crystal & symmetry & system & method & remark & result \\
\hline
Ga$_5$IrSc$_3$ & P31m, no. 157 & - & DFT-r2SCAN & - & electronic density of states near the Fermi level (within about 0.4 eV) 0.325 states/eV per atom \\
InRh$_2$Mg & P4/mmm, no. 123 & neutral In on the Rh site, 32-atom cell & rev-vdW-DF2 & - & electronic density of states near the Fermi level (within about 0.4 eV) 0.286 states/eV per atom \\
Rh$_3$Ir$_3$Pu$_2$B$_4$ & P6/mmm, no. 191 & neutral B vacancy (next to 6 Ir), 24-atom cell & DFT (LDA) & - & electronic density of states near the Fermi level (within about 0.4 eV) 1.152 states/eV per atom; spin polarisation near the Fermi level 73.91 %; total spin magnetic moment of the cell 20.52 Bohr magnetons; largest atomic spin magnetic moment 4.788 Bohr magnetons \\
HfYBa$_2$O$_6$ & Fm$\bar{3}$m, no. 225 & neutral Ba vacancy, 40-atom cell & DFT-r2SCAN & - & electronic density of states near the Fermi level (within about 0.4 eV) 0.926 states/eV per atom \\
Y5Cu4Ga & P4/mmm & Ge substituting for Ga, 1 in 4 & optPBE-vdW & - & electronic density of states near the Fermi level (within about 0.4 eV) 0.762 states/eV per atom \\
NiSi & Pmmn, no. 59 & substitutional C impurity at the Si site, 1 in 16 & GAM & doubtful: it relaxed to a cell whose proportions differ from the given one's by over 8% & electronic density of states near the Fermi level (within about 0.4 eV) 0.281 states/eV per atom \\
Co$_4$HfGe$_6$ & I$\bar{4}$2m, no. 121 & substitutional Sb impurity at the Ge site (site 1 of 2), 1 in 18 & DFT-PBEsol & - & electronic density of states near the Fermi level (within about 0.4 eV) 0.552 states/eV per atom \\
ordered Hf$_{0.25}$Zr$_{0.75}$As$_{0.125}$P$_{0.875}$ & P4/mmm, no. 123 & far pair & r2SCAN+rVV10 & - & electronic density of states near the Fermi level (within about 0.4 eV) 0.426 states/eV per atom; pair interaction energy E$_{int}$ (negative values indicate attraction) 0.066 eV \\